Computed values

clean Si(100)-p(2×2) surface with asymmetric dimers, Si atom (bonded to H and 3 N) of intact adsorbed SiH(NMe2)3, at a coverage of 0.85/nm² / r2SCAN on r2SCAN+rVV10 geometries (remark: at best metastable, as a reacted form is lower) / ground-state q_Bader(Si) 2.90 e / Bader charge on Si in the core-hole state, including the charge of the hole 2.42 e / adsorbate Bader electron gain in the core-hole state (overstates charge transfer) 0.30
quartz (SiO₂) in P3₂21, trigonal, O-site vacancy, charge state 0 / DFT-r2SCAN (remark: the vacancy's electrons may be shared out unevenly) / Bader charge on a single Si atom at 1.2 Å from the defect centre 2.46 e / Bader charge on a single Si atom at 1.4 Å from the defect centre 2.43 e / Bader charge on a single O atom at 2.1 Å from the defect centre -1.63 e / average Bader charge of 3 O atoms 2.4 Å from the defect center -1.62 e / Bader charge on a single O atom at 2.5 Å from the defect centre -1.61 e / Bader charge on a single O atom at 2.6 Å from the defect centre -1.62 e
beta-Si3N4 in P63/m, As on Si's site, charge -3, atom: Si with 4 N at 1.71 to 1.79 Å and 1 As at 2.39 Å, 2.4 Å from the defect / DFT-r2SCAN / Si Bader charge q (ground state) 3.02 e / Si Bader charge variation ΔQ with respect to the perfect lattice -0.06 e
bare NiSi(010), in the setting Pnma, whose b is the shortest axis, surface Si atom (bonded to 4 Ni and Si, and to Cl of the adsorbate; 0.1 Å above the adsorbate-free surface's top heavy atom) beside reacted SiMe3Cl (split into C3H9Si (on Si) and Cl (on Si)), coverage 0.89 per nm² / r2SCAN on r2SCAN+rVV10 geometries (remark: the thin slab distorts; the surface is metastable, as it has a lower form; other products may be lower) / ground-state q_Bader(Si) 0.86 e / Bader charge on Si in the core-hole state, including the charge of the hole 0.08 e